{"formula": "TaWO4", "sg": "Cmmm", "case": "(010) surface, 10.7 Å film", "xc": "PBE", "surface energy [J/m²]": 1.38}
{"formula": "rhombohedral In3Al2As2Sb3", "sg": "R3m, no. 160", "case": "(11-20) surface, t_film = 8.9 Å", "xc": "revPBE+D3(BJ)", "remark": "doubtful: it includes the strain energy of another functional's geometry", "surface energy [J/m²]": 0.67}
{"formula": "cubic Na3SbSe4", "sg": "I-43m", "case": "(001) surface, 14.8 Å film", "xc": "r2SCAN+D4", "remark": "doubtful: it includes the strain energy of another functional's geometry", "surface energy [J/m²]": 0.30}
{"formula": "monoclinic Ru2PtNi", "sg": "C2/m, no. 12", "case": "(010) surface, t_film = 5.4 Å", "xc": "PBE", "surface energy [J/m²]": 2.38}
{"formula": "β-brass (CuZn)", "sg": "Pm-3m", "case": "(110) surface, 10.3 Å film", "xc": "PBEsol", "surface energy [J/m²]": 1.41}
{"formula": "InGaO3", "sg": "R-3", "case": "(0001) surface, 4.7 Å film", "xc": "LDA", "surface energy [J/m²]": 1.48}
{"formula": "monoclinic ordered Hf0.5Zr0.5O2", "sg": "P21, no. 4", "case": "(100) surface, t_film = 10.1 Å", "xc": "SevenNet-0+D3(BJ) (machine-learned potential)", "surface energy [J/m²]": 1.78}
{"formula": "WMo2", "sg": "Fmmm", "case": "(010) surface, 8.9 Å film", "xc": "PET-OMat-S (machine-learned potential)", "surface energy [J/m²]": 2.92}
{"formula": "orthorhombic Cs2Se3", "sg": "Cmc21, no. 36", "case": "(100) surface, t_film = 4.1 Å", "xc": "PBE", "surface energy [J/m²]": 0.18}
{"formula": "hexagonal LiMg2", "sg": "P63/mmc, no. 194", "case": "(0001) surface, t_film = 15.1 Å", "xc": "PET-OMat-S (machine-learned potential)", "surface energy [J/m²]": 0.63}
{"formula": "cubic InBTeF4", "sg": "F-43m, no. 216", "case": "(110) surface, t_film = 10.9 Å", "xc": "r2SCAN+SOC", "remark": "doubtful: it includes the strain energy of another functional's geometry", "surface energy [J/m²]": -0.73}
{"formula": "orthorhombic cadmium monoantimonide (CdSb)", "sg": "Pbca, no. 61", "case": "(001) surface, t_film = 4.3 Å", "xc": "MACE-MPA-0+D3(BJ) (machine-learned potential)", "surface energy [J/m²]": 0.53}
{"formula": "Li4CaMgSi2", "sg": "R3m", "case": "(11-20) surface, 9.0 Å film", "xc": "PBE", "remark": "doubtful: it includes the strain energy of another functional's geometry", "surface energy [J/m²]": 0.72}
{"formula": "rock-salt cadmium(II) telluride", "case": "(110) surface, t_film = 10.7 Å", "xc": "LDA", "remark": "doubtful: it includes the strain energy of another functional's geometry", "surface energy [J/m²]": 0.54}
{"formula": "orthorhombic ZrTi2N3", "sg": "Immm, no. 71", "case": "(001) surface, t_film = 4.6 Å", "xc": "r2SCAN", "surface energy [J/m²]": 3.19}
{"formula": "L1₁-ordered PtCu", "case": "(10-10) surface, t_film = 5.5 Å", "xc": "EAM (force field)", "surface energy [J/m²]": 2.59}